Calculated properties

| Formula | Space group | Case | Method | Remark | Result |
|---|---|---|---|---|---|
| monoclinic HfO₂ | - | carbon-for-oxygen substitution, oxygen site having 4 hafnium neighbours, mean distance 2.20 Å, excess of spin-up over spin-down worth 1 μB at charge +1 and 0 μB at charge 0, charge +1 relaxed to a metastable form | HISS | one charge is never the lowest (negative U); the host also self-traps holes; such values missed their lab check | full width at half maximum of the emission band at 0 K for hole capture at charge 0 0.55 eV |
| GaN | - | complex formed by a fluorine-for-nitrogen substitution and a missing gallium atom, total magnetization (μB): 1 for q = 0, 0 for q = -1 | r2SCAN | such values missed their lab check | photoluminescence linewidth at 0 K for recombination of a conduction-band electron with the defect in charge state 0 0.40 eV; full width at half maximum of the emission band at 0 K for hole capture at charge -1 0.30 eV |
| α-quartz SiO2 | P3221 | vanadium (V, which isn't a vacancy) on Si's site, net spin 0 μB at charge +1 and 1 μB at charge 0 | r2SCAN | such values missed their lab check | photoluminescence linewidth at 0 K for recombination of a conduction-band electron with the defect in charge state +1 0.67 eV; full width at half maximum of the emission band at 0 K for hole capture at charge 0 0.65 eV |
| beta-N₄Si₃ | - | complex formed by hydrogen in an interstitial position and oxygen in an interstitial position, total magnetic moment 1 μB for q = -2 and 0 μB for q = -3, metastable configuration at q = -2 | HISS | one charge is never the lowest (negative U); the pair isn't bound at some charges; such values missed their lab check | photoluminescence linewidth at 0 K for recombination of a conduction-band electron with the defect in charge state -2 0.82 eV; full width at half maximum of the emission band at 0 K for hole capture at charge -3 0.66 eV |
| Si | - | complex formed by a gold substitutional and fluorine in an interstitial position, total magnetization (μB): 1 for q = +1, 2 for q = 0 | DD-r2SCAN | it has rearranged away from the named sites; the spin is unsure; such values missed their lab check | photoluminescence linewidth at 0 K for recombination of a conduction-band electron with the defect in charge state +1 0.08 eV; full width at half maximum of the emission band at 0 K for hole capture at charge 0 0.08 eV |
| 4H-SiC | P63mc | Pt on Si's site, on the hexagonal site of Si, net spin 0 μB at charge +2 and 1 μB at charge +1 | DD-r2SCAN | such values missed their lab check | photoluminescence linewidth at 0 K for recombination of a conduction-band electron with the defect in charge state +2 0.36 eV |
| α-Al2O3 | R-3c | interstitial Ir, net spin 0 μB at charge +3 and 1 μB at charge +2, in a metastable form at charge +3 | r2SCAN | the same atoms are lower as another defect; such values missed their lab check | full width at half maximum of the emission band at 0 K for hole capture at charge +2 0.81 eV |
| wurtzite AlN | P63mc | Y on Al's site next to a vacancy of Al, net spin 2 μB at charge -1 and 1 μB at charge -2, in a metastable form at charge -1 | HISS | such values missed their lab check | photoluminescence linewidth at 0 K for recombination of a conduction-band electron with the defect in charge state -1 0.56 eV; full width at half maximum of the emission band at 0 K for hole capture at charge -2 0.53 eV |
| OZn | - | nitrogen-for-oxygen substitution, total magnetization (μB): 2 for q = +1, 1 for q = 0 | HISS | one charge is never the lowest (negative U); such values missed their lab check | photoluminescence linewidth at 0 K for recombination of a conduction-band electron with the defect in charge state +1 0.48 eV |
| beta-Ga₂O₃ | - | complex formed by a missing oxygen atom and a missing oxygen atom, O sites with 3 Ga ligands, mean bond length 1.87 Å, and 3 Ga ligands, mean bond length 1.87 Å, net spin moment 1 μB when the charge is +1 and 0 μB when it is 0, metastable geometry at charge +1 | HISS | one charge is never the lowest (negative U); such values missed their lab check | photoluminescence linewidth at 0 K for recombination of a conduction-band electron with the defect in charge state +1 0.57 eV |
| monoclinic O₂Zr | P2₁/c, monoclinic | rhenium-for-zirconium substitution, total magnetization (μB): 1 for q = -2, 0 for q = -3 | HSE06 | one charge is never the lowest (negative U); the spin is unsure; one vibration describes it poorly; the host also self-traps holes; such values missed their lab check | full width at half maximum of the emission band at 0 K for hole capture at charge -3 0.39 eV |